Simulation summary

TiNbGe2Si2 in C2, (100) surface, 6.4 Å film / DFT (PBE) (remark: doubtful: it includes the strain energy of another functional's geometry) / surface energy: 1.70 J/m2
GaIn4As2Sb3(11-20) surface in R3m, no. 160, t_film = 8.9 Å / DFT (PBE) (remark: doubtful: it includes the strain energy of another functional's geometry) / surface energy: 0.37 J/m2
Ta2W(010) surface in Fmmm, no. 69, t_film = 11.5 Å / DFT (PBEsol) / surface energy: 2.88 J/m2
D0a Ni3Ta(100) surface, t_film = 4.3 Å / SevenNet-l3i5 (machine-learned potential) / surface energy: 1.53 J/m2